Simulation summary

According to DFT (PBEsol), ordered Fe3Sn0.5Si0.5 [No. 123] (ε_[110] = +3.6%, uniaxial) has a mean transverse strain of -1.584 %.
According to r2SCAN meta-GGA, Ge1 Ir2 Si1 Zr1 [No. 107] (ε_[001] = -4.5%, uniaxial) has a mean transverse strain of 1.412 %.